Calculated properties

## amorphous In-Ga oxide (In:Ga = 2:1), Ga atom (bonded to 4 O; 3.73 Å from the defect) at an O vacancy (charge 0; the missing O was bonded to 4 In; nearest metals In at 1.8 Å, In at 2.1 Å, In at 2.3 Å, In at 2.7 Å and Ga at 3.7 Å)
r2SCAN results
remark: such values missed their lab check; a learned potential made the glass; the sign means little, as η is near 1
nuclear quadrupole coupling constant C_Q of ⁷¹Ga: 9.8 MHz
EFG asymmetry parameter η: 0.99

## non-crystalline In-Ga oxide of metal composition In:Ga = 1:2, Ga atom (bonded to 4 O at 1.81 to 1.87 Å), pristine, quenched model 6
r2SCAN results
remark: such values missed their lab check; a learned potential made the glass
nuclear quadrupole coupling constant C_Q of ⁷¹Ga: 17.0 MHz
EFG asymmetry parameter η: 0.59

## a-InGaZnO (In:Ga:Zn = 3:2:1), Ga atom (bonded to 4 O at 1.82 to 1.87 Å), pristine, quenched model 7
r2SCAN results
remark: such values missed their lab check; a learned potential made the glass; the sign means little, as η is near 1
nuclear quadrupole coupling constant C_Q of ⁷¹Ga: 11.4 MHz
EFG asymmetry parameter η: 0.92

## non-crystalline In-Ga oxide of metal composition In:Ga = 1:5, Ga atom (bonded to 4 O; 3.37 Å from the defect) at an O vacancy holding two H (charge 0; as two H on metals; the missing O was bonded to 1 In and 2 Ga; nearest metals Ga at 1.6 Å, Ga at 2.1 Å, In at 2.4 Å, Ga at 3.2 Å and Ga at 3.6 Å)
LAK on r2SCAN geometries results
remark: such values missed their lab check; a learned potential made the glass
nuclear quadrupole coupling constant C_Q of ⁷¹Ga: -14.9 MHz

## non-crystalline Ga-Zn oxide of metal composition Ga:Zn = 5:1, Ga atom (bonded to 4 O at 1.85 to 1.88 Å), pristine, quenched model 6
HSE06 on r2SCAN geometries results
remark: such values missed their lab check; a learned potential made the glass
nuclear quadrupole coupling constant C_Q of ⁷¹Ga: 14.0 MHz

## non-crystalline Ga-Zn oxide of metal composition Ga:Zn = 2:1, Ga atom (bonded to 4 O; 3.34 Å from the defect) at an O vacancy (charge 0; the missing O was bonded to 3 Ga; nearest metals Ga at 1.4 Å, Ga at 2.2 Å, Ga at 2.8 Å, Zn at 3.3 Å and Ga at 3.3 Å)
LAK on r2SCAN geometries results
remark: such values missed their lab check; a learned potential made the glass
nuclear quadrupole coupling constant C_Q of ⁷¹Ga: -18.4 MHz

## a-InGaZnO (In:Ga:Zn = 2:3:1), Ga atom (neighbours O at 1.82, 1.85, 1.88 and 1.88 Å; nearest metal Ga at 3.06 Å; 2.41 Å from the defect) at interstitial H (charge +1; as a hydroxyl; nearest metals Ga at 2.4 Å, Ga at 2.6 Å, In at 2.7 Å, Ga at 2.8 Å and Ga at 3.0 Å)
HSE06 on r2SCAN geometries results
remark: such values missed their lab check; a learned potential made the glass
nuclear quadrupole coupling constant C_Q of ⁷¹Ga: -15.0 MHz
EFG asymmetry parameter η: 0.58

## amorphous Ga-Zn oxide (Ga:Zn = 1:1), Ga atom (bonded to 4 O; to 5 O without the defect; 2.21 Å from the defect) at an O vacancy (charge 0; the missing O was bonded to 1 Ga and 3 Zn; nearest metals Zn at 1.4 Å, Zn at 1.8 Å, Zn at 2.1 Å, Ga at 2.2 Å and Ga at 3.5 Å)
HSE06 on r2SCAN geometries results
remark: such values missed their lab check; a learned potential made the glass
nuclear quadrupole coupling constant C_Q of ⁷¹Ga: 31.3 MHz

## amorphous In-Ga-Zn oxide (In:Ga:Zn = 1:4:1), Ga atom (bonded to 4 O; 3.41 Å from the defect) at an O vacancy (charge 0; the missing O was bonded to 1 In and 2 Ga; nearest metals In at 1.2 Å, Ga at 1.6 Å, Ga at 3.2 Å, Ga at 3.3 Å and Ga at 3.4 Å)
LAK on r2SCAN geometries results
remark: such values missed their lab check; a learned potential made the glass; includes a lasting rearrangement of the glass
nuclear quadrupole coupling constant C_Q of ⁷¹Ga: -16.6 MHz

## a-InGaZnO (In:Ga:Zn = 1:2:1), Ga atom (with a share of the trapped electrons; neighbours O at 1.84, 1.85 and 2.04 Å; nearest metal In at 2.71 Å; 2.52 Å from the defect) at interstitial H (charge -1; as a hydroxyl; nearest metals Ga at 2.4 Å, Ga at 2.5 Å, In at 3.1 Å, Ga at 3.3 Å and Ga at 3.3 Å)
LAK on r2SCAN geometries results
remark: such values missed their lab check; a learned potential made the glass; metals trap two of the electrons, and in HSE06 such forms are almost never as stable as charge +1; includes a lasting rearrangement of the glass
nuclear quadrupole coupling constant C_Q of ⁷¹Ga: 28.3 MHz
EFG asymmetry parameter η: 0.60

## amorphous Ga2O3, Ga atom (bonded to 5 O; 3.78 Å from the defect) at interstitial H (charge -1; as a hydroxyl; nearest metals Ga at 2.4 Å, Ga at 2.5 Å, Ga at 2.7 Å, Ga at 2.7 Å and Ga at 2.8 Å)
LAK on r2SCAN geometries results
remark: such values missed their lab check; a learned potential made the glass; metals trap two of the electrons; the sign means little, as η is near 1
nuclear quadrupole coupling constant C_Q of ⁷¹Ga: -22.0 MHz

## a-InGaZnO (In:Ga:Zn = 4:1:1), Ga atom (bonded to 4 O; 2.97 Å from the defect) at interstitial H (charge -1; as H on metal; nearest metals In at 1.8 Å, Zn at 2.0 Å, In at 2.6 Å, Ga at 3.0 Å and Ga at 3.2 Å)
LAK on r2SCAN geometries results
remark: such values missed their lab check; a learned potential made the glass; usually not the lowest form at this charge
nuclear quadrupole coupling constant C_Q of ⁷¹Ga: 13.8 MHz